Computed values

Q: What does HSE06 hybrid DFT give for AlNa$_3$F$_6$ (I4/mmm)?
A: The formation energy is -3.16 eV per atom.
Experiment gives AlNa3F6 (cryolite, monoclinic, P21/c) a formation enthalpy of -3297 kJ/mol (298 K).

Q: What does BLYP give for CoSrBa$_2$Se$_6$ (Fm$\bar{3}$m) (remark: doubtful: it includes the strain energy of another functional's geometry)?
A: The formation energy is -1.15 eV per atom.

Q: What does vdW-DF give for B$_5$PN$_2$Sb$_2$ (I$\bar{4}$m2)?
A: The formation energy is 0.33 eV per atom.

Q: What does BEEF-vdW give for AgLuS$_2$ (I4$_1$md) (remark: doubtful: it includes the strain energy of another functional's geometry)?
A: The formation energy is -1.31 eV per atom.